isolated TiO2(101) slab of 6 cation layers cleaved from bulk anatase (I41/amd), 2×1 cell, bare, doped with 1 La for Ti and 1 interstitial H per 39 Å² cell, dopants in the second cation layer / PBEsol on r²SCAN+rVV10 geometries (remark: the same calculation in r2SCAN+rVV10 missed its lab check) / ΔE_seg referenced to the film's central layers (negative if exothermic) -0.020 eV per La
vacuum-separated HfO2 (-111) slab containing 6 cation layers and constructed from the monoclinic structure (space group P21/c), with 2 H2O taken up on each face, doped with 2 La for Hf and 1 O vacancy per 44 Å² cell, dopants in the outermost cation layer / LDA on r²SCAN+rVV10 geometries (remark: the same calculation in r2SCAN+rVV10 missed its lab check; includes a lasting rearrangement of the host) / ΔE_seg referenced to the film's central layers (negative if exothermic) -1.115 eV per La